Simulation summary

L21 Cu2InSc, Cu hopping between interstitial positions, path: the easiest by r²SCAN on a learned potential's paths => migration barrier 0.09 eV
zinc-blende boron nitride (F-43m), Co hopping between interstitial positions, charge state 0, unpaired electrons: 1 by HSE06 => Em (3D) 0.90 eV
pyrochlore lutetium stannate, O vacancy hopping, ion charge: -2, path: the easiest by r²SCAN on a learned potential's paths => migration barrier 0.76 eV
corundum aluminum(III) oxide (R-3c), Co hopping between interstitial positions, charge state +1, unpaired electrons: 2 by HSE06 => migration energy for two-dimensional diffusion in the (0 0 1) plane 2.82 eV
Si3N4, O migration by the interstitial mechanism, β-phase, charge 0 by RPA+ on HSE06's orbitals (remark: this method missed its lab check) => E_mig for diffusion along [0 0 1] 1.25 eV
elemental silicon (Si), diffusion of the Se_{Si}-V_{Si} complex, charge state 0, unpaired electrons: 2 by r2SCAN (remark: If the spin changes on the way, to 0 unpaired electrons, the barrier in r2SCAN could be as low as 2.00 eV; If the spin changes on the way, to 0 unpaired electrons, the barrier in HSE06 could be as low as 2.01 eV) => Em (3D) 2.13 eV, maximum E_saddle among steps that move the dopant 1.08 eV
Al6MoTi (P4/mmm), Al vacancy hopping, path: the easiest by r²SCAN on a learned potential's paths => migration barrier 1.56 eV
gallium monophosphide (GaP), diffusion of the Hf_{Ga}-V_{Ga} complex, charge state -2 by r2SCAN => Em (3D) 2.12 eV, maximum E_saddle among steps that move the dopant 0.43 eV
yttrium tetraboride (YB4) (P4/mbm), B vacancy hopping, path: the easiest by r²SCAN on a learned potential's paths => migration barrier 0.76 eV
cuprite red copper oxide (Pn-3m), Ar hopping between interstitial positions, charge state 0 by HSE06 => Em (3D) 0.13 eV
GaN, Ni migration by the interstitial mechanism, wurtzite, charge 0 by HSE06 (remark: this method missed its lab check) => barrier height for (0 0 1) in-plane migration 0.88 eV
ordered zinc-blende As2GaIn, diffusion of the Se_{As}-V_{As} complex, charge state +2 by RPA+ on r²SCAN's orbitals (remark: The guest and the vacancy have formal charges of one sign, so they may repel, and be kept together only by the definition; this method missed its lab check) => barrier height for (0 0 1) in-plane migration 2.48 eV